First-principles data

| Compound | Case | Method | Remark | Result |
|---|---|---|---|---|
| gaseous SeH(NEtMe) | name: (ethylmethylamido)hydridoselenium | CCSD(T)//ωB97X-D3(BJ) | not checked against measurements; the ion is at best metastable | IP_ad 7.66 eV |
| Cu₂O(100) with 5.6 bridging OH/nm² (model of native copper oxide) | reaction O-H* + RuCpEt(CO)2 → O-RuEt(CO)2* + CpH (RuCpEt(CO)2 = dicarbonyl(cyclopentadienyl)(ethyl)ruthenium), cell footprint 1.43 nm² | optB88-vdW//r2SCAN+rVV10 | not checked against measurements | reaction energy from the separated reactants to the adsorbed products 0.31 eV; reaction energy from the separated reactants to the separated products 0.66 eV; energy of the separated products relative to the separated reactants, with surface annealing 0.31 eV; energy required to desorb the gaseous product 0.35 eV |